Simulation summary

With DD-PBE0 + transition-state theory with r²SCAN prefactors, we obtain for V_O defect in amorphous InGaZnO4 generated with a cooling rate of 270 K/ps (168-atom sample no. 5) (remark: a learned potential made the glass; not checked against measurements; corrected for the glass's own relaxation; a lower path may be missing) an Ea from an Arrhenius fit of the defect diffusivity over 100–400 °C, charge state +2 of 0.96 eV and a log D0 (base 10, D0 in cm²/s) from the Arrhenius relation D = D0 exp(-Ea/kT), q = +2, 100 to 400 °C of -2.7.